Computed values

We ran ωB97M-V//ωB97X-D3(BJ) on the gas-phase dissociative electron attachment e⁻ + Hf(CH2Ph)Cl3 → HfCl3 + CH2Ph⁻ (remark: not checked against measurements) and found that its thermodynamic threshold (T = 0 K) is 2.18 eV.
When hexagonal Pd5Sr in P6/mmm, #191 (relaxed using the r2SCAN functional) is calculated with r2SCAN + spin-orbit coupling + Boltzmann transport with a constant relaxation time (remark: the same calculation in r2SCAN missed its lab check on Hall coefficients for a constant mean free path; the mean Hall coefficient's sign depends on the scattering that is assumed), the ordinary RH at 295 K (H ∥ a, low-field limit, negative if electron-like) is -1.17 ×10⁻¹⁰ m³/C, the low-field ordinary Hall coefficient RH at 295 K for B ∥ c is 0.692 ×10⁻¹⁰ m³/C and the directional mean of the ordinary Hall coefficient for ωcτ ≪ 1 at 295 K (RH < 0 for electrons) is -0.548 ×10⁻¹⁰ m³/C.
When β-Ga2O3 (C2/m) with Ta on 4.17% of the Ga sites (1.6×10²¹ cm⁻³) (periodic array of neutral dopants, site beside 6 O, at the undoped r2SCAN lattice) is calculated with r²SCAN (remark: not checked against measurements), the mean Δa/a0 (free cell) is 0.684 %, the lattice strain along a if the cell were freed is 0.529 %, the lattice strain along b if the cell were freed is 0.965 %, the lattice strain normal to a and b if the cell were freed is 0.556 %, the ratio of linear lattice strain to dopant concentration, ε/N is 4.31 Å^3 and the calculated lattice-strain contribution to the doping-induced band gap change is -0.162 eV.
We ran r²SCAN on Ge-site Na in zincblende Ge0.5Si0.5 and found that its number of unpaired electrons in the -1 charge state is 0.0, its number of unpaired electrons in the -2 charge state is 1 and its Na local moment for q = -2 (PAW sphere) is 0.01 μB.
We ran optB88-vdW//rev-vdW-DF2 on CH3CO adsorbed on Co(0001) (remark: the same calculation in rev-vdW-DF2 missed its lab check) and found that its ΔEf (vs. CH4(g), H2O(g), H2(g)) is 1.70 eV.
We ran r2SCAN on HSE06 geometries on Ge on Zr's site in monoclinic ZrO2 in P21/c (charge +1, spin 1/2, about C1 symmetry, nucleus: Ge with 6 O at 1.85 to 2.18 Å, part of the defect, 2.88 Å from the atom with the most spin) (remark: the isotropic part lacks core polarization) and found that its isotropic hyperfine coupling A_iso of the ⁷³Ge nucleus is 0.04 MHz and its ⁷³Ge axial hyperfine parameter b (defined by A∥ = a + 2b) is -0.10 MHz.
When P21/c HfO2 with 3.12% of the cations replaced by Be, charge-balanced by O vacancies at 1.56% site concentration (epitaxial constraint: polar phase (111), biaxial strain +2%, orientation of lowest energy for this phase, 1 SQS, Hf31BeO63) is calculated with r2SCAN+rVV10, the cell volume divided by the number of cation sites is 33.13 Å^3 and the σin-plane, mean (+ tensile, − compressive) is -1.5 GPa.
When the etch reaction 1/2 Sc2O3(s) + 3 HCOOH(g) → Sc(HCOO)3(g) + 1.5 H2O(g) of bulk Sc2O3 crystal in Ia-3 is calculated with rev-vdW-DF2//r2SCAN+rVV10 (remark: only r2SCAN+rVV10 has a lab check's verdict), the ΔE_rxn per atom removed (overall reaction) is 0.73 eV.
We ran transition-state theory on optB88-vdW//r2SCAN+rVV10 on tricarbonyl(trimethylenemethane)ruthenium adsorbed on a full inhibitor layer of trichloro(propyl)silane (bound by Si(nPr)Cl3 + H* → SiC3H7Cl2* + HCl; 2.6 per nm²) on amorphous Si3N4 surface with 4.3 NH2 nm⁻² and 4.3 NH nm⁻² (surface cell area 1.16 nm²) (remark: not checked against measurements; one patch of a glass that a learned potential made; the slab has a lower form; with estimated vibrations) and found that its Arrhenius desorption activation energy of the intact molecule at 250 °C is 0.72 eV, its log10 of the rate coefficient for molecular desorption in s⁻¹ at 150 °C is 9.0, its log10 of the rate coefficient for molecular desorption in s⁻¹ at 250 °C is 10.7 and its log10 of the rate coefficient for molecular desorption in s⁻¹ at 350 °C is 11.8.
We ran optB88-vdW//r2SCAN+rVV10 on the reaction Mo(NMe2)4 → C8H23MoN4* + H* (by C-H scission; Mo(NMe2)4 = tetrakis(dimethylamido)molybdenum) at a full inhibitor layer of aniline (bound by aniline → C6H6N* + ½ H2; 2.6 per nm²), less one molecule per cell, on clean Mo(110) (surface cell area 1.54 nm²) (remark: not checked against measurements; its electronic state is in doubt) and found that its barrier height measured from the adsorbed state is 0.68 eV.
We ran r2SCAN-D4/SMD//B3LYP-D4 on the Si–H bond-breaking reaction of the model silicon cluster Si(SiH3)3-H with H2F3⁻ in water (3 additional explicit water molecules, 1 M etchant, associative mechanism) (remark: this method missed its lab check) and found that its relative Gibbs energy of the pre-reactive complex (25 °C, separated reactants as zero) is 31.6 kJ/mol, its ΔG(separated reactants → TS1) for Si-F formation with 3 H transfers at 25 °C is 73.3 kJ/mol, its ΔGIM relative to the sum of the isolated reactants (adduct intermediate, T = 25 °C) is 64.9 kJ/mol, its free energy of the second transition state (Si–H bond breaking and hydrogen transfer) with respect to the isolated reactants at 25 °C is 70.8 kJ/mol and its Gibbs free energy change from the separated reactants to the product complex at 25 °C is -16.3 kJ/mol.
We ran rev-vdW-DF2 on cyclo[CH2CH2CH2CHCHCH](ads) on Mo5Si3(110), Si-terminated and found that its closest C(ads)–Si(surf) contact is 1.92 angstrom, its closest C(ads)–Mo(surf) contact is 2.34 angstrom and its longest C-C bond length in the adsorbate is 1.54 angstrom.